{"formula": "tetragonal WMoSn", "sg": "I4/mmm, #139", "xc": "r²SCAN", "mean Bader effective charge Q_B of W [e]": 0.06, "mean Bader effective charge Q_B of Mo [e]": 0.01, "mean Bader effective charge Q_B of Sn [e]": -0.07}
{"formula": "hexagonal Ta3C2As", "sg": "P6_3/mmc, #194", "xc": "r²SCAN", "mean Bader effective charge Q_B of Ta [e]": 1.73, "mean Bader effective charge Q_B of C [e]": -2.00, "mean Bader effective charge Q_B of As [e]": -1.19}
{"formula": "cubic NbFe4Zn", "sg": "F-43m, #216", "xc": "r²SCAN", "mean Bader effective charge Q_B of Nb [e]": 1.01, "mean Bader effective charge Q_B of Fe [e]": -0.27, "mean Bader effective charge Q_B of Zn [e]": 0.06}
{"formula": "W2Ir9Pd", "sg": "P4/mmm", "xc": "r²SCAN", "mean Bader effective charge Q_B of W [e]": 1.39, "mean Bader effective charge Q_B of Ir [e]": -0.31, "mean Bader effective charge Q_B of Pd [e]": 0.03}
{"formula": "pyrite-type platinum diphosphide", "xc": "r²SCAN", "mean Bader effective charge Q_B of Pt [e]": -0.17, "mean Bader effective charge Q_B of P [e]": 0.09}
{"formula": "monoclinic KVS2", "sg": "C2/c, #15", "xc": "r2SCAN+rVV10", "mean Bader effective charge Q_B of K [e]": 0.84, "mean Bader effective charge Q_B of V [e]": 1.38, "mean Bader effective charge Q_B of S [e]": -1.11}
{"formula": "Mg2RhGe2", "sg": "P4/mbm", "xc": "r²SCAN", "mean Bader effective charge Q_B of Mg [e]": 1.62, "mean Bader effective charge Q_B of Rh [e]": -1.03, "mean Bader effective charge Q_B of Ge [e]": -1.11}
{"formula": "trigonal YMgPt2Al2", "sg": "P-3m1, #164", "xc": "r²SCAN", "mean Bader effective charge Q_B of Y [e]": 1.81, "mean Bader effective charge Q_B of Mg [e]": 1.60, "mean Bader effective charge Q_B of Pt [e]": -3.29, "mean Bader effective charge Q_B of Al [e]": 1.58}